Simulation summary

Crystal & Symmetry & System & Method & Remark & Isotropic hyperfine constant a(²⁹Si) [MHz] & ²⁹Si anisotropic hyperfine parameter b (with A∥ = a + 2b) [MHz] \\
\hline
diamond cubic silicon & Fd-3m & substitutional As dopant neighboring a substitutional Pt dopant (AsSi–PtSi), charge -1, spin 1, about C3v symmetry, nucleus: Si with 4 Si at 2.36 to 2.37 Å, 3.8 Å from the atom with the most spin, mean of 6 alike & HSE06 & the ground state is unsure; sensitive to the k-mesh; rough, as it's sensitive to the k-mesh; the isotropic part lacks core polarization & -20.2 & -1.88 \\
3C-silicon carbide & - & C-site N neighboring a missing Si atom (NC–VSi), 3C polytype, charge 0, spin 3/2, about C3v symmetry, nucleus: Si with 4 C at 1.84 to 1.90 Å, 1.84 Å from the atom with the most spin, mean of 6 alike & HSE06 & a state with opposed spins is lower; not HSE06's ground state; the isotropic part lacks core polarization & 11.0 & 0.19 \\